{"compound": "Hf3VS8", "system": "nanosheet", "method": "PBEsol", "work function φ [eV]": 5.84}
{"compound": "IrAsI", "system": "nanosheet, under an in-plane biaxial strain of +1.5%", "method": "PBEsol", "remark": "doubtful", "work function φ [eV]": 4.13}
{"compound": "WTeO6", "system": "nanosheet", "method": "PBEsol", "remark": "doubtful", "work function φ [eV]": 9.54}
{"compound": "VTe2", "system": "nanosheet", "method": "vdW-DF", "work function φ [eV]": 4.99}
{"compound": "In2Sb2SeS2Te3", "system": "nanosheet", "method": "PBE", "work function φ [eV]": 5.19}
{"compound": "VWS2Se2", "system": "nanosheet", "method": "PBE", "remark": "doubtful: this method may have relaxed the cell to another structure than the given one", "work function φ [eV]": 5.25}
{"compound": "LaYTe6", "system": "sheet", "method": "PBE", "work function φ [eV]": 4.86}
{"compound": "ZrSnSe2Te2", "system": "nanosheet", "method": "LDA", "remark": "doubtful", "work function φ [eV]": 5.20}